[DFT-PBEsol] 180° domain wall on the (11-20) plane in wurtzite SiC, (11-20) armchair IDB, εxx = εyy = +2% with z ∥ c (remark: not checked against measurements): domain-wall energy = 487.1 mJ/m², domain-wall motion barrier per unit wall area = 495.4 mJ/m², polarization change across the domain wall = 365.3 μC/cm²
[PBE0-D3(BJ)//ωB97X-D3(BJ)] gas-phase dissociative electron attachment e⁻ + RuMeCl3 → RuCl3⁻ + CH3 (remark: not checked against measurements; a ground state's spin is unsure): thermochemical threshold at 0 K = -1.60 eV